DFT results

Cs2RbK3Br6 in C2/m
functional: r2SCAN+rVV10
energy spacing of the two uppermost valence bands: 0.00 eV

CGeTiV in P6_3mc, No. 186
functional: r²SCAN
zz component of the Ti electric-field-gradient tensor in its principal axis system: 1.67 ×10²¹ V/m²
Ti-site field-gradient asymmetry parameter: 0.00
Ti quadrupolar coupling constant C_Q (absolute value): 9.97 MHz
highest Ti NQR frequency: 2.14 MHz
zz component of the V electric-field-gradient tensor in its principal axis system: -0.30 ×10²¹ V/m²
V-site field-gradient asymmetry parameter: 0.00

GdY3Ag4 in P4/mmm
functional: r²SCAN
magnetic moment: 0.0 μ_B/atom

Rh2TiGa in I4/mmm
functional: r²SCAN
Im ε_inter at ħω = 0.5 eV: 14
Im ε_inter at ħω = 0.75 eV: 15
Im ε_inter at ħω = 1 eV: 15
Im ε_inter at ħω = 1.25 eV: 15
Im ε_inter at ħω = 1.5 eV: 17
Im ε_inter at ħω = 2 eV: 23

Mn3Si5 in P-4n2, No. 118
functional: r²SCAN
N(E_F): 0.38 per eV per atom

MgMo2N4Zn in P-3m1, No. 164
functional: r²SCAN
K/G: 1.97
P-wave velocity V_P: 7.89 km/s
transverse elastic wave velocity v_t: 4.34 km/s
average sound speed v_avg: 4.84 km/s
Debye temperature θ_D: 672 K
κ_ph,min: 2.0 W/(m K)

AsHRa in R3m, No. 160
functional: r2SCAN+rVV10
atomic volume: 28 Å3/atom

CaCd4O5 in I4/m, No. 87
functional: r²SCAN
distance to the convex hull: 0.0 meV atom⁻¹
energy of cohesion: 3.72 eV per atom
calculated density: 7.20 g/cm^3